Computed values

orthorhombic lead hafnium oxide (PbHfO3) (No. 46), +1.5% shear strain between [001] and [010] by PET-MAD-S 1.6 (machine-learned potential) -> strain-induced change in total energy 0.510 meV atom⁻¹, shearing stress (τ) 0.741 GPa
orthorhombic intermetallic NiCo2Sn2 (No. 51) by PBEsol+DMFT -> maximum dynamically screened moment of a d shell in the paramagnetic state 0.291 μ_B, maximum short-time (τ = 0) d-shell moment 1.396 μ_B, quasiparticle mass enhancement 1/Z 1.548
nevskite (BiSe), +1.5% uniaxial strain along [1-100], other dimensions held by vdW-DF3-opt1 -> strain-induced change in total energy 1.201 meV atom⁻¹, σ (uniaxial, tension positive) 1.161 GPa
hexagonal intermetallic Cu2Bi (No. 194) by r2SCAN meta-GGA -> atomic volume 18 Å³/atom
Nb2O5 (P-1) by r2SCAN+D3(BJ) -> calculated minimum direct band gap 3.400 eV [observed: Nb2O5 (orthorhombic, Pbam): band gap 3.5 eV]
cubic lead scandium bismuth oxide (Pb2ScBiO6) (No. 225) by HSE06 hybrid DFT -> calculated minimum direct band gap 3.580 eV
tetragonal zirconium silicide (Zr2Si) (No. 129) by DFT (PBEsol) -> electronic DOS in a window of about ±0.2 eV centered on the Fermi energy 0.599 states/eV per atom
ZnSiO3 ilmenite by DFT (PBEsol) -> calculated energy gap 3.9 eV